{"compound": "monoclinic C₁₅H₁₃BrN₂O", "space_group": "P2₁", "method": "r2SCAN+rVV10", "average volume of carbon atoms by Bader partitioning [Å³]": 10.1, "average volume of hydrogen atoms by Bader partitioning [Å³]": 6.1, "average volume of oxygen atoms by Bader partitioning [Å³]": 16.4, "average volume of nitrogen atoms by Bader partitioning [Å³]": 15.3, "average volume of bromine atoms by Bader partitioning [Å³]": 39.0}
{"compound": "orthorhombic KGaOS", "space_group": "Pmc2₁", "method": "DFT-r2SCAN", "average volume of potassium atoms by Bader partitioning [Å³]": 20.9, "average volume of gallium atoms by Bader partitioning [Å³]": 11.1, "average volume of oxygen atoms by Bader partitioning [Å³]": 17.4, "average volume of sulfur atoms by Bader partitioning [Å³]": 34.6}
{"compound": "TiNbI6", "space_group": "C2/m", "method": "r2SCAN+U+rVV10", "average volume of titanium atoms by Bader partitioning [Å³]": 11.4, "average volume of niobium atoms by Bader partitioning [Å³]": 15.9, "average volume of iodine atoms by Bader partitioning [Å³]": 44.6}
{"compound": "trigonal Rb₄Hf₅O₁₂", "space_group": "P3̄m1", "method": "DFT-r2SCAN", "average volume of rubidium atoms by Bader partitioning [Å³]": 21.3, "average volume of hafnium atoms by Bader partitioning [Å³]": 10.6, "average volume of oxygen atoms by Bader partitioning [Å³]": 14.2}
{"compound": "orthorhombic CaBiCr₂O₆", "space_group": "Pmn2₁", "method": "r2SCAN+U", "average volume of calcium atoms by Bader partitioning [Å³]": 11.1, "average volume of bismuth atoms by Bader partitioning [Å³]": 15.3, "average volume of chromium atoms by Bader partitioning [Å³]": 7.3, "average volume of oxygen atoms by Bader partitioning [Å³]": 11.7}
{"compound": "Fe2Pd3Pt3", "space_group": "Pmmm", "method": "DFT-r2SCAN", "average volume of iron atoms by Bader partitioning [Å³]": 10.1, "average volume of palladium atoms by Bader partitioning [Å³]": 14.8, "average volume of platinum atoms by Bader partitioning [Å³]": 17.3}
{"compound": "TiNi4Ge", "space_group": "C2/m", "method": "DFT-r2SCAN", "average volume of titanium atoms by Bader partitioning [Å³]": 8.9, "average volume of nickel atoms by Bader partitioning [Å³]": 11.8, "average volume of germanium atoms by Bader partitioning [Å³]": 13.7}
{"compound": "Rb3Y2AcTe6", "space_group": "C2/m", "method": "r2SCAN+rVV10", "average volume of rubidium atoms by Bader partitioning [Å³]": 30.1, "average volume of yttrium atoms by Bader partitioning [Å³]": 16.9, "average volume of actinium atoms by Bader partitioning [Å³]": 27.3, "average volume of tellurium atoms by Bader partitioning [Å³]": 52.5}
{"compound": "rhombohedral La₃PdO₆", "space_group": "R3̄", "method": "DFT-r2SCAN", "average volume of lanthanum atoms by Bader partitioning [Å³]": 18.6, "average volume of palladium atoms by Bader partitioning [Å³]": 13.4, "average volume of oxygen atoms by Bader partitioning [Å³]": 14.3}
{"compound": "trigonal Ba₃LaTi₂O₉", "space_group": "P3̄m1", "method": "DFT-r2SCAN", "average volume of barium atoms by Bader partitioning [Å³]": 23.1, "average volume of lanthanum atoms by Bader partitioning [Å³]": 17.5, "average volume of titanium atoms by Bader partitioning [Å³]": 7.0, "average volume of oxygen atoms by Bader partitioning [Å³]": 14.0}
{"compound": "trigonal HfZrN", "space_group": "P3m1", "method": "DFT-r2SCAN", "average volume of hafnium atoms by Bader partitioning [Å³]": 18.8, "average volume of zirconium atoms by Bader partitioning [Å³]": 16.3, "average volume of nitrogen atoms by Bader partitioning [Å³]": 12.2}
{"compound": "NaNiIO6", "space_group": "P312", "method": "DFT-r2SCAN", "average volume of sodium atoms by Bader partitioning [Å³]": 8.6, "average volume of nickel atoms by Bader partitioning [Å³]": 6.6, "average volume of iodine atoms by Bader partitioning [Å³]": 8.6, "average volume of oxygen atoms by Bader partitioning [Å³]": 14.3}
{"compound": "orthorhombic Ca₃Ir₂Zn₉", "space_group": "Immm", "method": "DFT-r2SCAN", "average volume of calcium atoms by Bader partitioning [Å³]": 13.5, "average volume of iridium atoms by Bader partitioning [Å³]": 23.8, "average volume of zinc atoms by Bader partitioning [Å³]": 17.8}
{"compound": "Fr2OsO2F4", "space_group": "C2/m", "method": "DFT-r2SCAN", "average volume of francium atoms by Bader partitioning [Å³]": 37.5, "average volume of osmium atoms by Bader partitioning [Å³]": 10.4, "average volume of oxygen atoms by Bader partitioning [Å³]": 16.6, "average volume of fluorine atoms by Bader partitioning [Å³]": 15.3}
{"compound": "Co2Te3", "space_group": "R-3c", "method": "DFT-r2SCAN", "average volume of cobalt atoms by Bader partitioning [Å³]": 12.3, "average volume of tellurium atoms by Bader partitioning [Å³]": 26.8}
{"compound": "orthorhombic FrLi₃Cl₄", "space_group": "Cmcm", "method": "DFT-r2SCAN", "average volume of francium atoms by Bader partitioning [Å³]": 39.9, "average volume of lithium atoms by Bader partitioning [Å³]": 3.8, "average volume of chlorine atoms by Bader partitioning [Å³]": 33.9}
{"compound": "Sr2ZrTaO6", "space_group": "C2/m", "method": "DFT-r2SCAN", "average volume of strontium atoms by Bader partitioning [Å³]": 16.5, "average volume of zirconium atoms by Bader partitioning [Å³]": 10.4, "average volume of tantalum atoms by Bader partitioning [Å³]": 9.5, "average volume of oxygen atoms by Bader partitioning [Å³]": 13.7}
{"compound": "rhombohedral Cd₂ScPaO₆", "space_group": "R3", "method": "DFT-r2SCAN", "average volume of cadmium atoms by Bader partitioning [Å³]": 15.1, "average volume of scandium atoms by Bader partitioning [Å³]": 8.5, "average volume of protactinium atoms by Bader partitioning [Å³]": 15.5, "average volume of oxygen atoms by Bader partitioning [Å³]": 13.6}
{"compound": "tetragonal La₄GeSe₃", "space_group": "I4/mmm", "method": "r2SCAN+rVV10", "average volume of lanthanum atoms by Bader partitioning [Å³]": 23.6, "average volume of germanium atoms by Bader partitioning [Å³]": 36.5, "average volume of selenium atoms by Bader partitioning [Å³]": 33.2}
{"compound": "orthorhombic MgAg₂", "space_group": "Cmcm", "method": "DFT-r2SCAN", "average volume of magnesium atoms by Bader partitioning [Å³]": 6.2, "average volume of silver atoms by Bader partitioning [Å³]": 23.4}
{"compound": "rhombohedral Hf₈Zr₃", "space_group": "R3̄m", "method": "DFT-r2SCAN", "average volume of hafnium atoms by Bader partitioning [Å³]": 23.2, "average volume of zirconium atoms by Bader partitioning [Å³]": 21.3}
{"compound": "orthorhombic YNb₂N₄", "space_group": "Cmcm", "method": "DFT-r2SCAN", "average volume of yttrium atoms by Bader partitioning [Å³]": 12.0, "average volume of niobium atoms by Bader partitioning [Å³]": 10.1, "average volume of nitrogen atoms by Bader partitioning [Å³]": 12.5}
{"compound": "orthorhombic CaAg₂SiTe₄", "space_group": "I222", "method": "r2SCAN+rVV10", "average volume of silver atoms by Bader partitioning [Å³]": 23.4, "average volume of calcium atoms by Bader partitioning [Å³]": 16.4, "average volume of silicon atoms by Bader partitioning [Å³]": 15.4, "average volume of tellurium atoms by Bader partitioning [Å³]": 39.0}
{"compound": "monoclinic Ga₂Al", "space_group": "C2/m", "method": "DFT-r2SCAN", "average volume of gallium atoms by Bader partitioning [Å³]": 18.9, "average volume of aluminum atoms by Bader partitioning [Å³]": 13.4}
{"compound": "tetragonal Pd₃CuBe₂", "space_group": "P4/mmm", "method": "DFT-r2SCAN", "average volume of palladium atoms by Bader partitioning [Å³]": 18.3, "average volume of copper atoms by Bader partitioning [Å³]": 11.3, "average volume of beryllium atoms by Bader partitioning [Å³]": 2.4}
{"compound": "double perovskite La₂ZnPtO₆", "method": "DFT-r2SCAN", "average volume of lanthanum atoms by Bader partitioning [Å³]": 17.6, "average volume of zinc atoms by Bader partitioning [Å³]": 8.2, "average volume of platinum atoms by Bader partitioning [Å³]": 12.2, "average volume of oxygen atoms by Bader partitioning [Å³]": 11.8}
{"compound": "trigonal SrYNi₂P₂", "space_group": "P3̄m1", "method": "DFT-r2SCAN", "average volume of strontium atoms by Bader partitioning [Å³]": 18.2, "average volume of yttrium atoms by Bader partitioning [Å³]": 14.4, "average volume of nickel atoms by Bader partitioning [Å³]": 15.9, "average volume of phosphorus atoms by Bader partitioning [Å³]": 22.6}
{"compound": "orthorhombic Zr₂Ti₂In₃", "space_group": "Cmmm", "method": "DFT-r2SCAN", "average volume of zirconium atoms by Bader partitioning [Å³]": 18.6, "average volume of titanium atoms by Bader partitioning [Å³]": 14.9, "average volume of indium atoms by Bader partitioning [Å³]": 25.9}
{"compound": "K3Pa2NpN6", "space_group": "C2/m", "method": "DFT-r2SCAN", "average volume of potassium atoms by Bader partitioning [Å³]": 20.0, "average volume of protactinium atoms by Bader partitioning [Å³]": 17.7, "average volume of neptunium atoms by Bader partitioning [Å³]": 17.0, "average volume of nitrogen atoms by Bader partitioning [Å³]": 16.6}
{"compound": "tetragonal InGeWO₆", "space_group": "P4₂nm", "method": "r2SCAN+U", "average volume of indium atoms by Bader partitioning [Å³]": 11.1, "average volume of germanium atoms by Bader partitioning [Å³]": 6.3, "average volume of tungsten atoms by Bader partitioning [Å³]": 9.8, "average volume of oxygen atoms by Bader partitioning [Å³]": 12.1}
{"compound": "orthorhombic Pd(IO₃)₂ (palladium iodate)", "space_group": "Pbca", "method": "r2SCAN+rVV10", "average volume of palladium atoms by Bader partitioning [Å³]": 16.7, "average volume of iodine atoms by Bader partitioning [Å³]": 15.8, "average volume of oxygen atoms by Bader partitioning [Å³]": 13.5}
{"compound": "CsCrAs2O7", "space_group": "P21/c", "method": "r2SCAN+U", "average volume of cesium atoms by Bader partitioning [Å³]": 33.7, "average volume of chromium atoms by Bader partitioning [Å³]": 7.8, "average volume of arsenic atoms by Bader partitioning [Å³]": 7.9, "average volume of oxygen atoms by Bader partitioning [Å³]": 15.5}